r2SCAN gives orthorhombic BiRuO4 (#33) a ΔE_f of -1.19 eV atom⁻¹. r2SCAN predicts that monoclinic VCr3Ni3 (#11) has a ΔE_f of -0.04 eV atom⁻¹. r2SCAN predicts that orthorhombic Cu2GeO5 (#62) has a ΔE_f of -0.90 eV atom⁻¹. r²SCAN+rVV10 gives monoclinic Mg3SiPN5 (#14) a ΔE_f of -1.25 eV atom⁻¹. r2SCAN predicts that orthorhombic Mg2BeO3 (#36) has a ΔE_f of -2.87 eV atom⁻¹. r²SCAN+rVV10 predicts that RuWO6 (P2/m) has a ΔE_f of -1.49 eV atom⁻¹. PBEsol gives tetragonal LaFeGeH (#129) a ΔE_f of -0.59 eV atom⁻¹. r2SCAN gives KNaTiF6 (P212121) a ΔE_f of -3.48 eV atom⁻¹. r2SCAN gives rhombohedral LaMnNi2 (#166) a ΔE_f of -0.23 eV atom⁻¹. r2SCAN gives triclinic SrP2Se6 (#1) a ΔE_f of -0.63 eV atom⁻¹. r2SCAN gives LaFe2Co11 (P4/mbm) a ΔE_f of -0.03 eV atom⁻¹. r²SCAN+rVV10 predicts that triclinic PtN2O7 (#2) has a ΔE_f of -0.32 eV atom⁻¹. r2SCAN gives orthorhombic Ba3LaCuAs4 (#31) (no spin) a ΔE_f of -1.20 eV atom⁻¹. r2SCAN predicts that orthorhombic Cs2Cm2O5 (#69) has a ΔE_f of -2.34 eV atom⁻¹. r2SCAN gives orthorhombic Y2WN4 (#62) a ΔE_f of -1.44 eV atom⁻¹. r²SCAN+rVV10 predicts that monoclinic Sc3InSe4 (#12) has a ΔE_f of -1.59 eV atom⁻¹. r2SCAN gives cubic KPb4B3N6 (#229) a ΔE_f of -0.08 eV atom⁻¹. r2SCAN gives monoclinic BaIr2S4 (#11) (no spin) a ΔE_f of -0.99 eV atom⁻¹. r2SCAN gives hexagonal NaPb3PmO5 (#174) a ΔE_f of -1.72 eV atom⁻¹. r2SCAN gives tetragonal NaCaNi2N2 (#134) a ΔE_f of -0.42 eV atom⁻¹. r2SCAN gives In6Si2O7 (P-3) a ΔE_f of -1.74 eV atom⁻¹. r²SCAN+rVV10 gives Cr6Se2S7 (Cc) a ΔE_f of -0.95 eV atom⁻¹. In the lab, AlAs (F-43m) shows a formation enthalpy of -120 kJ/mol, or -0.6 eV/atom. r²SCAN+rVV10 gives AlAs a ΔE_f of -0.61 eV atom⁻¹. r²SCAN+U+rVV10 predicts that CoSn2O6 (P-3m1) has a ΔE_f of -1.35 eV atom⁻¹. PBEsol predicts that trigonal NiPd3Cu2 (#164) has a ΔE_f of -0.02 eV atom⁻¹. PBEsol gives Co2Pd2Te (Fdd2) a ΔE_f of 0.10 eV atom⁻¹. r2SCAN gives orthorhombic Ba2CuZrN3 (#51) a ΔE_f of -1.01 eV atom⁻¹. r²SCAN+rVV10 predicts that trigonal Sc2Sn3N4 (#156) (no spin) has a ΔE_f of -0.96 eV atom⁻¹. r²SCAN+U predicts that hexagonal Na2FeSc3O7 (#194) has a ΔE_f of -3.02 eV atom⁻¹. r2SCAN predicts that orthorhombic Cr2MnC (#62) has a ΔE_f of 0.08 eV atom⁻¹. r²SCAN+rVV10 predicts that orthorhombic CrHfO5 (#58) has a ΔE_f of -2.60 eV atom⁻¹. r²SCAN+rVV10 predicts that monoclinic Ta3SiBi2 (#12) has a ΔE_f of -0.21 eV atom⁻¹.